Compound  Symmetry  Case  Functional  Remark  Substitutional energy [eV]
ScGe2TaO8  No. 119  Cl_O (site 1 of 2), 1 in every 32 substituted  HSE06  -  4.65
TaFePd14  P4/mmm  Pt substituting for Pd (site 4 of 5), 1 in 28  r2SCAN  -  -0.26
niobium vanadium copper germanide (NbVCu2Ge4)  No. 99  Mo_V, 1 in every 4 substituted  PET-OMAD-S (machine-learned potential)  -  0.20
cesium carbide (CsC)  No. 62  B_C (6-fold site), 1 in every 16 substituted  r2SCAN  -  2.23
yttrium palladium arsenide (YPdAs)  No. 157  Mg_As (next to 3 Pd and 6 Y), 1 in every 9 substituted  r2SCAN  -  4.13
Sb2Se2Te  No. 166  Br_Te, 1 in every 7 substituted  r²SCAN+D3(BJ)  -  -0.45
Hf3Zr3CN3  No. 8  vanadium at the hafnium position (next to 3 N), 1 in every 9 substituted  PBEsol  -  1.18
SrMg2InSn intermetallic  No. 107  Na_Sr, 1 in every 9 substituted  AM05  doubtful: it includes the strain energy of another functional's geometry  1.53
ordered Cd0.25Zn0.75S0.5Se0.5  No. 115  Te_S, 1 in every 8 substituted  r²SCAN+D3(BJ)  -  1.10
SrAg6Zn6  C2/m  Al substituting for Zn (site 1 of 2), 1 in 12  SOGGA  doubtful: it includes the strain energy of another functional's geometry  -0.12
ordered Cd0.625Zn0.375Se0.75Te0.25  No. 160  Mg_Zn (site 1 of 3), 1 in every 9 substituted  HSE06  -  -1.19
calcium bismuth titanium oxide (CaBi2TiO6)  No. 146  Sn_Bi (3-fold site), 1 in every 6 substituted  HSE06  -  0.61